Calculated properties

| formula | symmetry | case | method | remark | surface energy γ [J m-2] |
|---|---|---|---|---|---|
| alpha-quartz GeO2 | P3121 | (10-11) facet, 6.9 Å film | AM05 | doubtful: it includes the strain energy of another functional's geometry | 1.1 |
| SrAg2GeSi | I4mm | (100) facet, 8.7 Å film | rev-vdW-DF2 | doubtful: it includes the strain energy of another functional's geometry | 1.1 |
| Hf2Se | P63/mmc | (0001) facet, 12.2 Å film | r²SCAN+SOC | doubtful: it includes the strain energy of another functional's geometry | 2.7 |
| MgNi6Ge6 | P6/mmm | (10-11) facet, 11.4 Å film | HSE | doubtful: it includes the strain energy of another functional's geometry | 1.1 |
| USbS | P4/nmm | (100) surface, 10.0 Å film | LDA | doubtful: it includes the strain energy of another functional's geometry | 0.9 |
| NiGaF6 | R-3 | (10-10) facet, 5.6 Å film | PET-OMat-S (machine-learned potential) | - | 0.5 |
| Y3Sc2InN6 | C2/m | (100) surface, 5.0 Å film | r²SCAN+D3(BJ) | - | 3.2 |
| Ti2FeIn | P4/mmm | (110) surface, 8.2 Å film | LDA | doubtful: it includes the strain energy of another functional's geometry | 1.8 |
| Ta2RuAl3 | P63/mmc | (10-10) facet, 4.4 Å film | SevenNet-0 (machine-learned potential) | - | 1.7 |
| Co4NiAl3 | R3m | (11-20) facet, 6.5 Å film | r²SCAN | doubtful | 1.7 |
| WMo2Si6 | Fmmm | (001) facet, 13.6 Å film | SevenNet-0 (machine-learned potential) | - | 1.2 |
| Y3Au4Ga2 | C2/m | (010) facet, 9.0 Å film | MACE-MPA-0 (machine-learned potential) | - | 1.1 |
| Mg4Pt5Cu | P4/mmm | (110) facet, 8.3 Å film | HSE | doubtful: it includes the strain energy of another functional's geometry | 1.6 |
| TiAl5 | C2/m | (010) facet, 12.8 Å film | EAM (force field) | - | 0.9 |
| Sm-type Li | - | (0001) facet, 14.9 Å film | HSE | doubtful: it includes the strain energy of another functional's geometry | 0.5 |
| RuIrCuAl | P4mm | (110) facet, 4.0 Å film | HISS+SOC | doubtful: it includes the strain energy of another functional's geometry | 2.3 |
| CoAl5 | P-3m1 | (10-10) surface, 12.1 Å film | PET-OMat-S (machine-learned potential) | - | 1.0 |
| La2NiGa6 | Fm-3m | (110) facet, 9.4 Å film | LDA | doubtful: it includes the strain energy of another functional's geometry | 1.3 |
| HfNi2Cu | I4/mmm | (100) facet, 3.8 Å film | HISS+SOC | doubtful: it includes the strain energy of another functional's geometry | 2.2 |
| In2AlNAs2 | I-4m2 | (100) facet, 7.9 Å film | r²SCAN | - | 0.7 |
| TiCoP | Pnma | (010) surface, 7.0 Å film | HSEsol | doubtful: it includes the strain energy of another functional's geometry | 3.2 |
| MoInO4 | Cmmm | (010) facet, 6.8 Å film | HISS | doubtful: it includes the strain energy of another functional's geometry | 0.8 |
| Sr3In4Al2 | C2/m | (010) facet, 4.9 Å film | r²SCAN+D3(BJ)-ATM | - | 0.8 |
| Zr2TaMoC4 | R3m | (11-20) facet, 8.0 Å film | SevenNet-l3i5 (machine-learned potential) | - | 2.5 |